We ran r²SCAN+rVV10 on the 6-cation-layer free-standing (001) slab of C2/m θ-Al2O3 (indexed on a 11.8 × 2.9 × 5.6 Å cell, bare) (remark: not checked against measurements) and found that its surface stress along the cell's 2.90 Å edge (positive if tensile) is -1.40 N/m and its surface stress perpendicular to the cell's 2.90 Å edge (positive if tensile) is 3.31 N/m.